Calculated properties

compound & space group & case & experiment & functional & remark & result \\
\hline
PdNi & P-3m1 & - & - & r2SCAN meta-GGA & - & average volume per atom 13.1 Å³ per atom \\
tetragonal SnSi$_{5}$ & #119 & - & - & r2SCAN meta-GGA & - & theoretical energy band gap 0.46 eV \\
monoclinic PtPdNi$_{2}$Si$_{4}$ & #6 & +1.2% biaxial strain parallel to (001) & - & PET-MAD-S 1.6 (machine-learned potential) & - & average volume per atom 13.6 Å³ per atom \\
ZrSiC2 & P3m1 & - & - & DFT (PBE) & doubtful & hole effective mass (harmonic mean over directions) 0.788 m0 \\
τ-MnAl & - & in the MnGa lattice & unstrained MnAl (τ, P4/mmm): ordered moment 1.94 μB (for Mn) & DFT (PBEsol) & - & DOS within ~0.2 eV of E$_{F}$ 0.580 states/eV per atom; Fermi velocity averaged over the Fermi surface 4.740 10⁵ m/s; near-E$_{F}$ spin polarization -36.28 %; highest spin moment of any atom 2.356 Bohr magnetons \\
elpasolite Rb$_{2}$NaAlF$_{6}$ & - & - & - & PBE0@PBE & - & theoretical energy band gap 10.28 eV \\
cubic Cs$_{2}$InBiF$_{6}$ & #225 & - & - & MACE-MPA-0 (machine-learned potential) & - & lowest ω$_{opt}$(Γ) (< 0 if imaginary) -59.27 1/cm \\
TiW5 & Cmmm & - & - & DFT (PBEsol) & - & DOS within ~0.2 eV of E$_{F}$ 0.483 states/eV per atom \\
Suzuki phase Na$_{6}$MnCl$_{8}$ & - & - & - & PET-OMat-S (machine-learned potential) & - & formation enthalpy -1.83 eV per atom \\
tetragonal Sr$_{2}$ScS$_{3}$F & #107 & pressurized to 4.5 GPa & - & SevenNet-0 (machine-learned potential) & - & average volume per atom 23.0 Å³ per atom \\
orthorhombic ordered Na$_{1.5}$Li$_{0.5}$ZnS$_{2}$ & #44 & uniaxial ε_[100] = +2.4%, ε$_{⊥}$ = 0 & - & DFT (PBEsol) & - & strain energy per atom 2.718 meV per atom; σ (uniaxial, tension positive) 1.922 GPa \\
SnSiGe2 & R3m & +1% biaxial strain in the (0001) plane & - & GFN1-xTB (tight binding) & - & strain energy per atom 1.862 meV per atom; average in-plane normal stress (+ tensile, − compressive) 1.180 GPa \\